Calculated properties

[r2SCAN] monoclinic La5NO2Se4 (space group C2/m) (remark: doubtful): CBM effective mass = 1.46 m_0
[GFN1-xTB (tight binding)] tetragonal ordered Sn0.5Si0.5C3 (space group I-4): CBM effective mass = 0.77 m_0